borophosphosilicate glass with three B and two P to 14 Si (modelled as Si28B6P4O75), reaction P-O + H2S → P-SH + H-O of one molecule with one P-O bond, at one 1.57 Å bond picked for a low transition state and for a low product, with the attacked P bonded to 4 O, and the leaving O to 1 P and 1 Si at an angle of 151° to the bond, at the transition state by r²SCAN+rVV10 (remark: the glass is a bond-switching model; other bonds change too; the highest of 2 saddles; a higher saddle may lie on the way) -> Bader charge on P at the site of attack 3.34 e, partial charge (Bader) on the leaving O -1.52 e, QTAIM charge of the molecule's S atom -0.34 e, Bader effective charge of the H atom that undergoes transfer 0.69 e